First-principles data

When Hf3TiZn8 [P3m1] is calculated with r²SCAN, the maximum sphere-projected spin moment is 1.42 μB.

We ran r²SCAN on Ag7 S2 Te2 [C2/m] and found that its DOS at EF with SOC is 0.40 per eV per atom.

When Ga2 La2 Pd3 Pt1 [P3m1] is calculated with r²SCAN, the energy width ΔE of the hyperbolic window is 0.00 eV and the average interband ε₂ between 800 and 2500 nm is 32.

When Ge1 Te2 Zr6 [P-62m] is calculated with r²SCAN, the R(450 nm) is 42 %, the R(550 nm) is 60 %, the R(633 nm) is 64 % and the R(650 nm) is 63 %.

We ran r²SCAN+rVV10 shifted to the HSE06 gap on RbTiBr5 [Imm2] and found that its refractive index along the a axis at 589 nm is 2.02, its index of refraction along b at a wavelength of 589 nm is 1.89 and its refractive index along the c axis at 589 nm is 1.90.

When C₅H₅AgO₄ [P2₁] is calculated with r²SCAN+rVV10 shifted to the HSE06 gap, the refractive index n (λ → ∞) is 1.68, the electronic contribution to the dielectric constant is 2.84, the refractive index at a wavelength of 589 nm is 1.71, the birefringence in the long-wavelength limit is 0.098, the birefringence at 589 nm is 0.108 and the V-number is 44.

We ran r²SCAN on Ru2NbIn [P4/mmm] and found that its bare Drude plasma energy is 2.28 eV, its lowest principal unscreened plasma frequency is 1.39 eV, its lowest plasmon frequency is 13.56 eV, its total solar absorptance of an opaque surface is 45 %, its luminous transmittance of a 10 nm thick film is 12 % and its energy width ΔE of the hyperbolic window is 0.00 eV.

When Ag2 Ba4 Pd1 [C2/m] is calculated with r²SCAN, the bulk modulus K is 18 GPa.

We ran r²SCAN on SrFe4Ge6 [I-42m] and found that its E_form is -0.03 eV per atom.

We ran r²SCAN on Ca2ScO3 [Immm] and found that its rigidity modulus is 95.8 GPa, its tensile modulus is 234 GPa, its Poisson's ratio is 0.22, its ρ_calc is 3.79 g/cm3, its bulk modulus (K) is 138 GPa and its universal elastic anisotropy (AU) is 0.07.

We ran r²SCAN+rVV10 shifted to the HSE06 gap on As1 Cl1 S1 [P2₁/c] and found that its refractive index n at 7° from [100] (λ = 589 nm) is 2.32, its refractive index (589 nm, nearly ⊥ ab plane) is 2.53 and its index of refraction along b at a wavelength of 589 nm is 2.55.

When CrGeON [P4/mmm] is calculated with r²SCAN, the R(450 nm) is 33 %, the R(550 nm) is 45 %, the R(633 nm) is 68 % and the R(650 nm) is 69 %.

We ran r²SCAN+rVV10 on Cl2 Si1 [Pnma] and found that its average volume of silicon atoms by Bader partitioning is 12.4 Å^3 and its average volume of chlorine atoms by Bader partitioning is 34.0 Å^3.

When Ag1 Si4 Sr2 Zn3 [P-4m2] is calculated with r²SCAN, the ε2^inter(0.5 eV) is 48, the ε2^inter(0.75 eV) is 30, the ε2^inter(1 eV) is 20, the ε2^inter(1.25 eV) is 13, the ε2^inter(1.5 eV) is 13 and the ε2^inter(2 eV) is 15.

We ran r²SCAN + SOC on Ba2VO3(PO4) [Cm] and found that its r2SCAN-calculated gap including spin-orbit effects is 3.66 eV.

We ran r²SCAN on Ag1 Ti1 Zn2 [Fm-3m] and found that its average net Bader charge per Ti atom is 1.23 e, its average net Bader charge per Ag atom is -0.63 e and its average net Bader charge per Zn atom is -0.30 e.